Calculations on the isolated neutral C–Ne diatomic system (head-on impact, CM-frame energies, lowest electronic state obtained) with scalar-relativistic MP2 (remark: not checked against measurements) yield a distance of closest approach (at 1 eV) of 1.685 Å, a distance of closest approach (at 3 eV) of 1.361 Å, a distance of closest approach (at 10 eV) of 1.035 Å, a distance of closest approach (at 30 eV) of 0.807 Å, a distance of closest approach (at 100 eV) of 0.594 Å and a distance of closest approach (at 300 eV) of 0.4198 Å.
With scalar-relativistic r2SCAN, we obtain for an isolated pair of neutral Cu and Cd atoms (lowest electronic state found, head-on collision, by centre-of-mass energy) (remark: not checked against measurements) a distance of closest approach (at 1000 eV) of 0.618 Å and a distance of closest approach (at 3000 eV) of 0.4468 Å.
With scalar-relativistic MP2, we obtain for the isolated neutral Cl–Y diatomic system (head-on impact, CM-frame energies, lowest electronic state obtained) (remark: not checked against measurements) a distance of closest approach (at 1 eV) of 1.757 Å, a distance of closest approach (at 3 eV) of 1.699 Å, a distance of closest approach (at 10 eV) of 1.559 Å, a distance of closest approach (at 30 eV) of 1.348 Å, a distance of closest approach (at 300 eV) of 0.795 Å and a distance of closest approach (at 1000 eV) of 0.538 Å.
Calculations on the isolated neutral Al–Pd diatomic system (head-on impact, CM-frame energies, lowest electronic state obtained) with scalar-relativistic PBE0 (remark: not checked against measurements) yield a distance of closest approach (at 1000 eV) of 0.521 Å and a distance of closest approach (at 3000 eV) of 0.3512 Å.
Calculations on the isolated neutral Sb–Re diatomic system (head-on impact, CM-frame energies, lowest electronic state obtained) with scalar-relativistic PBE0 (remark: not checked against measurements) yield a distance of closest approach (at 300 eV) of 0.998 Å, a distance of closest approach (at 1000 eV) of 0.748 Å and a distance of closest approach (at 3000 eV) of 0.551 Å.
With scalar-relativistic CCSD(T), we obtain for an isolated pair of neutral Fe and Lu atoms (lowest electronic state found, head-on collision, by centre-of-mass energy) (remark: not checked against measurements) a distance of closest approach (at 30 eV) of 1.256 Å, a distance of closest approach (at 100 eV) of 1.031 Å and a distance of closest approach (at 300 eV) of 0.832 Å.
With scalar-relativistic LDA, we obtain for the isolated neutral C–Cr diatomic system (head-on impact, CM-frame energies, lowest electronic state obtained) (remark: not checked against measurements) a distance of closest approach (at 1 eV) of 1.167 Å, a distance of closest approach (at 3 eV) of 1.125 Å, a distance of closest approach (at 10 eV) of 1.025 Å, a distance of closest approach (at 30 eV) of 0.882 Å, a distance of closest approach (at 100 eV) of 0.697 Å and a distance of closest approach (at 300 eV) of 0.520 Å.
Calculations on the isolated neutral Ar–Tc diatomic system (head-on impact, CM-frame energies, lowest electronic state obtained) with scalar-relativistic r2SCAN (remark: not checked against measurements; r2SCAN's free Tc atom has a configuration that isn't the lowest in CCSD(T)) yield a distance of closest approach (at 1 eV) of 2.263 Å, a distance of closest approach (at 3 eV) of 1.963 Å, a distance of closest approach (at 10 eV) of 1.617 Å, a distance of closest approach (at 30 eV) of 1.335 Å, a distance of closest approach (at 100 eV) of 1.038 Å and a distance of closest approach (at 300 eV) of 0.804 Å.
With scalar-relativistic LDA, we obtain for the isolated neutral Ar–Kr diatomic system (head-on impact, CM-frame energies, lowest electronic state obtained) (remark: the same calculation in r2SCAN missed its lab check on noble gases' repulsion below 80 eV) a distance of closest approach (at 1 eV) of 2.468 Å, a distance of closest approach (at 3 eV) of 2.173 Å, a distance of closest approach (at 10 eV) of 1.810 Å, a distance of closest approach (at 30 eV) of 1.443 Å, a distance of closest approach (at 100 eV) of 1.075 Å and a distance of closest approach (at 300 eV) of 0.792 Å.
Calculations on an isolated pair of neutral Cr and Xe atoms (lowest electronic state found, head-on collision, by centre-of-mass energy) with scalar-relativistic r2SCAN (remark: not checked against measurements) yield a distance of closest approach (at 1 eV) of 2.375 Å, a distance of closest approach (at 3 eV) of 2.093 Å, a distance of closest approach (at 10 eV) of 1.764 Å, a distance of closest approach (at 30 eV) of 1.458 Å, a distance of closest approach (at 100 eV) of 1.140 Å and a distance of closest approach (at 300 eV) of 0.874 Å.
With scalar-relativistic Hartree-Fock, we obtain for the isolated neutral Rh–Ir diatomic system (head-on impact, CM-frame energies, lowest electronic state obtained) (remark: not checked against measurements) a distance of closest approach (at 300 eV) of 0.962 Å, a distance of closest approach (at 1000 eV) of 0.733 Å and a distance of closest approach (at 3000 eV) of 0.539 Å.
With scalar-relativistic Hartree-Fock, we obtain for an isolated pair of neutral Re atoms (lowest electronic state found, head-on collision, by centre-of-mass energy) (remark: not checked against measurements) a distance of closest approach (at 300 eV) of 0.987 Å, a distance of closest approach (at 1000 eV) of 0.762 Å and a distance of closest approach (at 3000 eV) of 0.580 Å.